DFT results

Compound, Space group, Case, Theory, Remark, Result
MnAuAs, P4/nmm, lattice fixed to that of CuMnAs, DFT-PBE, -, total magnetic moment per atom 0.0 Bohr magnetons per atom
α-AlNaO₂, -, +1.2% biaxial strain parallel to (0001), GLLB-SC, -, electron effective mass m* 0.44 m0
WMoS2Se2, P-6m2, -3% biaxial strain in the (0001) plane, PBE+D3(BJ), without LO-TO splitting, highest Γ-point phonon frequency 438 cm⁻¹
Ti₂PbSrO₆, P4/mmm, -2% biaxial strain parallel to (001), DFT-r2SCAN, -, unit cell dimension a 3.847 Å; lattice parameter c 7.977 Å; crystal density 6.844 g/cm^3; average nearest-neighbor distance 2.097 Å; smallest first-neighbour distance of lead 2.720 Å; longest Pb–X distance (X = first-shell neighbor) 2.801 Å
ordered MgTe₀.₅S₀.₅, P4/mmm, -, DFT-PBE, -, V/N 23 A^3/atom
Sr2LaTaO6, P4/mmm, -, optB88-vdW, -, theoretical bandgap 0.0 eV
AlTi, P-6m2, -, DFT-PBE, -, lowest zone-center optical phonon frequency (negative if imaginary) 178.7 cm⁻¹
InTlMg₁₀, C2, -1.2% biaxial strain parallel to (001), DFT-r2SCAN, -, unit cell dimension a 10.70 Å; b 5.440 Å; lattice parameter c 9.586 Å; crystal density 3.509 g/cm^3; average nearest-neighbor distance 3.123 Å; smallest first-neighbour distance of indium 3.127 Å
GeSi5N8, Pm, -2.4% biaxial strain in the (001) plane, HSE06@PBE, -, theoretical bandgap 5.6 eV
SnCa₃I₈, P3m1, +0.5% biaxial strain parallel to (0001), HSE06@PBE, -, theoretical bandgap 2.7 eV
InAlPSb, R3m, "+2% biaxial strain in the (0001) plane, other dimensions held", SevenNet-l3i5 (machine-learned potential), -, E(ε) − E(0) 7.915 meV atom⁻¹; mean biaxial stress (tension positive) 2.135 GPa
Ga2Al2SiO8, Cm, -, mBJ, -, theoretical minimum vertical band gap 5.508 eV